First-principles data

We ran r2SCAN+rVV10 on SiMe3(NMe2) adsorbed on GaAs(100)-(2×2), ending in As dimers with one H each (molecular adsorption, coverage 0.78 nm⁻²) (remark: at best metastable, as a reacted form is lower in r2SCAN+rVV10) and found that its smallest interatomic distance between non-bonded adsorbate N and surface H atoms is 1.85 angstrom and its largest Si-N bond length change, adsorbed minus free molecule is 0.016 angstrom.